Simulation summary

Q: What does PBEsol+D3(BJ) give for BaSrSbCl (R3m)?
A: The directional harmonic mean hole mass ⟨1/m_h*⟩⁻¹ is 0.470 m_0.

Q: What does DFT-PBEsol give for MgHgZn2Se4 (I-42m)?
A: The directional harmonic mean hole mass ⟨1/m_h*⟩⁻¹ is 0.223 m_0, the G_VRH is 20.12 GPa, the aggregate Young's modulus Y (VRH) is 53.93 GPa, the second-order elastic constant C11 is 70.48 GPa and the second-order elastic constant C12 is 47.47 GPa.

Q: What does rVV10 give for In2S2BrI (Cm) (remark: doubtful)?
A: The directional harmonic mean hole mass ⟨1/m_h*⟩⁻¹ is 0.634 m_0.

Q: What does GAM give for RbNaSe (P4/nmm) (remark: doubtful)?
A: The directional harmonic mean hole mass ⟨1/m_h*⟩⁻¹ is 1.313 m_0.

Q: What does TASK give for Zr2N2O (I4/mmm) (remark: doubtful)?
A: The directional harmonic mean hole mass ⟨1/m_h*⟩⁻¹ is 0.743 m_0.

Q: What does TASK give for RbTlPb2Cl6 (R3)?
A: The directional harmonic mean hole mass ⟨1/m_h*⟩⁻¹ is 0.472 m_0.

Q: What does r²SCAN+D3(BJ) give for CaSn2N2 (R-3m)?
A: The directional harmonic mean hole mass ⟨1/m_h*⟩⁻¹ is 0.449 m_0.

Task: estimate the rVV10 result for SrBi2S4 (R-3m).
Answer: directional harmonic mean hole mass ⟨1/m_h*⟩⁻¹ 0.561 m_0, G_VRH 23.41 GPa, aggregate Young's modulus Y (VRH) 58.92 GPa, second-order elastic constant C11 89.02 GPa and second-order elastic constant C12 26.85 GPa

Q: What does LAK give for SnPb5Te6 (P-31m) (remark: doubtful: the gap is so narrow that the bands may be inverted)?
A: The directional harmonic mean hole mass ⟨1/m_h*⟩⁻¹ is 0.162 m_0.

Task: estimate the r²SCAN+rVV10 result for Be4Se3O (P-43m).
Answer: directional harmonic mean hole mass ⟨1/m_h*⟩⁻¹ 0.468 m_0

Q: What does hybrid DFT (HSE06) give for BaCaBiTaO6 (R3) (remark: doubtful)?
A: The directional harmonic mean hole mass ⟨1/m_h*⟩⁻¹ is 0.927 m_0.

Task: estimate the rMGGAC result for InSiCN (P3m1).
Answer: directional harmonic mean hole mass ⟨1/m_h*⟩⁻¹ 0.575 m_0

Q: What does DFT-PBEsol give for CaPbN2 (I-42d)?
A: The directional harmonic mean hole mass ⟨1/m_h*⟩⁻¹ is 1.063 m_0.

Q: What does DFT (LDA) give for Na2PbGeCl6 (R3)?
A: The directional harmonic mean hole mass ⟨1/m_h*⟩⁻¹ is 1.026 m_0.

Q: What does DFT (r2SCAN) give for Cs2HfCl4Br2 (I4/mmm) (remark: doubtful)?
A: The directional harmonic mean hole mass ⟨1/m_h*⟩⁻¹ is 1.596 m_0.

Task: estimate the rVV10 result for Ga2Al2Te5Se (Cm).
Answer: directional harmonic mean hole mass ⟨1/m_h*⟩⁻¹ 1.045 m_0, G_VRH 15.96 GPa, aggregate Young's modulus Y (VRH) 41.01 GPa, Γ-point frequency of the computational cell's topmost phonon branch 271.3 1/cm, excess enthalpy over a mechanical mixture of Cmc21 GaAlSe3 and Cmc21 GaAlTe3 10.93 meV/atom and Poisson's ratio from the Hill-averaged bulk and shear moduli 0.285

Task: estimate the DFT-PBEsol result for ScInY2N4 (C2/m).
Answer: directional harmonic mean hole mass ⟨1/m_h*⟩⁻¹ 0.704 m_0, G_VRH 108.5 GPa, aggregate Young's modulus Y (VRH) 270.9 GPa, Poisson's ratio from the Hill-averaged bulk and shear moduli 0.248 and v_L (polycrystal) 7.200 km s⁻¹

Q: What does DFT-PBEsol give for CaAg2S2 (P-3m1)?
A: The directional harmonic mean hole mass ⟨1/m_h*⟩⁻¹ is 0.358 m_0, the G_VRH is 30.25 GPa, the aggregate Young's modulus Y (VRH) is 79.43 GPa, the second-order elastic constant C11 is 113.8 GPa and the second-order elastic constant C12 is 54.74 GPa.

Task: estimate the TASK result for MgZrSiO5 (Cc) (remark: doubtful).
Answer: directional harmonic mean hole mass ⟨1/m_h*⟩⁻¹ 4.221 m_0

Q: What does DFT (r2SCAN) give for ScSi2TaO8 (I-4)?
A: The directional harmonic mean hole mass ⟨1/m_h*⟩⁻¹ is 1.522 m_0.

Task: estimate the DFT-PBEsol result for Mg4STe3 (R3m).
Answer: directional harmonic mean hole mass ⟨1/m_h*⟩⁻¹ 0.457 m_0

Task: estimate the mTASK result for KMg4Sb3 (R-3m).
Answer: directional harmonic mean hole mass ⟨1/m_h*⟩⁻¹ 0.406 m_0

Q: What does N12 give for CsLiCdO2 (C2/m) (remark: doubtful)?
A: The directional harmonic mean hole mass ⟨1/m_h*⟩⁻¹ is 2.768 m_0.

Task: estimate the PBEsol+D3(BJ) result for RbSnP (R3m).
Answer: directional harmonic mean hole mass ⟨1/m_h*⟩⁻¹ 0.276 m_0